Simulation summary

Q: What does r2SCAN meta-GGA give for tetragonal Ni₉ZnSi₂ (P4/mmm)?
A: The mean net atomic charge of Ni from Bader analysis is -0.14 e, the mean net atomic charge of Zn from Bader analysis is 0.32 e and the mean net atomic charge of Si from Bader analysis is 0.46 e.

Task: estimate the r²SCAN+rVV10 result for hexagonal La₃Y₂Bi₃ (P6₃/mcm).
Answer: mean net atomic charge of La from Bader analysis 1.07 e, mean net atomic charge of Y from Bader analysis 1.23 e and mean net atomic charge of Bi from Bader analysis -1.81 e

Q: What does r²SCAN+rVV10 give for orthorhombic SrCa₃Te₄ (Cmmm)?
A: The mean net atomic charge of Sr from Bader analysis is 1.47 e, the mean net atomic charge of Ca from Bader analysis is 1.48 e and the mean net atomic charge of Te from Bader analysis is -1.48 e.

Q: What does r2SCAN meta-GGA give for cubic TaWCr₂ (Fm3̄m)?
A: The mean net atomic charge of Ta from Bader analysis is 0.58 e, the mean net atomic charge of W from Bader analysis is -0.58 e and the mean net atomic charge of Cr from Bader analysis is 0.00 e.